Simulation summary

| crystal | space group | system | theory | remark | result | experiment |
|---|---|---|---|---|---|---|
| Hf2Zn3Ga | Pmm2 | Al substituting for Zn (next to 2 Ga and 1 Zn), 1 in 18 | r2SCAN | - | density of states N(E) averaged over approximately E$_{F}$ ± 0.4 eV 0.384 states/eV per atom | - |
| Sr3Fe2PbO9 | P-3m1 | - | PBEsol | - | density of states N(E) averaged over approximately E$_{F}$ ± 0.4 eV 0.318 states/eV per atom; spin polarization near the Fermi level -38.83 %; maximum spin magnetic moment on a single atom 2.625 μB | - |
| ordered Sn$_{0.5}$Si$_{3}$Ge$_{2.5}$C | P1, No. 1 | point defect Va$_\text{Si}^{0}$ (site 2 of 6), 28-atom cell, chemical potentials of the pure elements | HSE06 | doubtful: it includes the strain energy of another functional's geometry | energy of formation 1.38 eV | - |
| B8P2As2Bi3Sb | Pm | - | PBEsol+D3 | - | calculated bandgap 0.23 eV | - |
| Au$_{2}$Cu | Pnma, No. 62 | (010) facet, 8.0 Å thick film | PBEsol | doubtful | density of states N(E) averaged over approximately E$_{F}$ ± 0.2 eV 0.357 states/eV per atom | - |
| ScInAl$_{4}$N$_{6}$ | Cm, No. 8 | - | HSE06 | - | calculated bandgap 3.68 eV | - |
| Hf2Co3Ge | P63/mmc | (10-10) surface, 12.9 Å film | r2SCAN | - | average nearest-neighbor distance ⟨d$_{NN}$⟩ 2.500 angstrom; slab thickness between the outermost nuclei 11.60 angstrom; shortest interatomic distance 2.293 angstrom | - |
| La$_{3}$ScZn$_{4}$ | P4/mmm, No. 123 | point defect Zn$_\text{La}^{0}$ (12-fold site), 32-atom cell, chemical potentials of the pure elements | PET-OMat-S (machine-learned potential) | - | energy of formation 0.58 eV | - |
| Ti$_{2}$Pt$_{2}$Pd | P4/mbm, No. 127 | (100) facet, 14.6 Å thick film | r2SCAN+SOC | doubtful: it includes the strain energy of another functional's geometry | γ$_{surf}$ 2.09 J m⁻² | - |
| Sr$_{2}$SiO$_{4}$ | Fddd, No. 70 | - | r2SCAN | - | enthalpy of formation -3.28 eV/atom | Sr2SiO4 (orthorhombic, Pnma): formation enthalpy = -2305 kJ/mol, or -3.413 eV/atom (298 K) |
| Cd$_{3}$Zn$_{3}$SSe$_{5}$ | P3m1, No. 156 | point defect Ga$_\text{Cd}$ (site 3 of 3), 1 out of 9 | HSE06 | - | calculated widest DOS gap near the Fermi level E$_{F}$ 1.267 eV; calculated E$_{gap}$ (HOMO-LUMO) 0.000 eV | - |
| Ag3O4 | P21/c | - | PBEsol | - | density of states N(E) averaged over approximately E$_{F}$ ± 0.4 eV 0.437 states/eV per atom | - |
| hexagonal TiB$_{2}$ | - | point defect Ca$_\text{Ti}$, 1 out of 8 | r2SCAN | - | density of states N(E) averaged over approximately E$_{F}$ ± 0.4 eV 0.170 states/eV per atom | - |
| Ni$_{2}$ZrGe$_{2}$ | I4/mmm, No. 139 | point defect Al$_\text{Ge}$, 1 out of 10 | HSE06 | - | ΔE$_{sub}$ 0.23 eV | - |
| ordered PtS$_{0.25}$Se$_{1.25}$Te$_{0.5}$ | P1, No. 1 | - | r2SCAN+rVV10 | - | density of states N(E) averaged over approximately E$_{F}$ ± 0.4 eV 0.267 states/eV per atom | - |
| stannite CuZn2InS4 | I-42m | - | vdW-DF3-opt1 | - | calculated bandgap 0.71 eV | - |
| Sn$_{3}$Sb$_{6}$Te$_{7}$Se$_{5}$ | P1, No. 1 | - | LDA | doubtful: it includes the strain energy of another functional's geometry | enthalpy of formation -0.19 eV/atom | - |
| CaRh3O4 | Pm-3n | neutral O vacancy, 32-atom cell, from the pure elements | PBEsol | - | energy of formation 3.33 eV | - |
| La2ScRh4P3 | P-4m2 | Sb substituting for P (8-fold site), 1 in 12 | HSEsol | - | density of states N(E) averaged over approximately E$_{F}$ ± 0.4 eV 0.386 states/eV per atom | - |
| CdBr2 | P63mc | sheet, 4 layers | HSE12s | - | calculated smallest direct gap 4.330 eV; hole eff. mass (directional harmonic avg.) 1.715 m0 | bulk CdBr2 (R-3m): band gap = 4.5 eV |
| Rb$_{2}$SiH$_{5}$F | I4mm, No. 107 | (100) facet, 5.7 Å thick film | PBEsol | - | CBM depth below vacuum 1.61 eV | - |
| LuNi | Pnma, No. 62 | (010) facet, 6.0 Å thick film | SOGGA | doubtful: it includes the strain energy of another functional's geometry | γ$_{surf}$ 1.66 J m⁻² | - |
| NaAlPb$_{2}$O$_{6}$ | R3, No. 146 | point defect Na$_\text{Al}^{0}$, 40-atom supercell | DD-r2SCANH | doubtful | calculated widest DOS gap near the Fermi level E$_{F}$ 1.925 eV | - |
| BaPd$_{2}$Al | R$\bar{3}$m, No. 166 | point defect Pb$_\text{Al}$, 1 out of 8 | HISS | - | density of states N(E) averaged over approximately E$_{F}$ ± 0.4 eV 0.424 states/eV per atom | - |
| Au$_{3}$Sb$_{2}$ | - | (0001)-cut slab, ca. 8 Å thick, outermost gold exchanged for copper | PBEsol+SOC | - | work function φ 4.01 eV | - |
| CdN6 | C2 | - | SOGGA | doubtful | hole eff. mass (directional harmonic avg.) 2.477 m0 | - |
| Zr$_{2}$MoCu | Fm$\bar{3}$m, No. 225 | point defect Va$_\text{Zr}^{0}$, 32-atom cell, chemical potentials of the pure elements | r2SCAN+rVV10 | doubtful | energy of formation 3.66 eV | - |
| LiCaAs | - | (001)-cut slab, ca. 8 Å thick, outermost calcium exchanged for cadmium | SOGGA | - | calculated smallest direct gap 0.834 eV | - |
| Y$_{3}$NiAl$_{3}$Ge$_{2}$ | P$\bar{6}$2m, No. 189 | - | r2SCAN | - | a-axis lattice constant 6.938 angstrom; cell length c 4.161 angstrom; calculated density 5.281 g/cm^3; average nearest-neighbor distance ⟨d$_{NN}$⟩ 2.704 angstrom; shortest interatomic distance 2.606 angstrom | a = 6.948, c = 4.157 Å (ordered Fe2P-type variant) |
| Ru$_{5}$Rh$_{4}$Pt | Pm, No. 6 | point defect Ru$_\text{Rh}^{0}$ (next to 2 Pt, 6 Rh and 4 Ru), 40-atom cell, chemical potentials of the pure elements | r2SCAN | - | energy of formation -0.03 eV | - |
| V4ZnAlC2 | P-6m2 | (11-20) surface, 4.3 Å film | r2SCAN+D3(BJ) | - | calculated bandgap 0.00 eV | - |
| MgLa$_{2}$Sn$_{9}$ | P4/mmm, No. 123 | point defect Mg$_\text{Sn}^{0}$ (site 2 of 4), 24-atom cell, chemical potentials of the pure elements | BEEF-vdW | doubtful: it includes the strain energy of another functional's geometry | energy of formation 0.18 eV | - |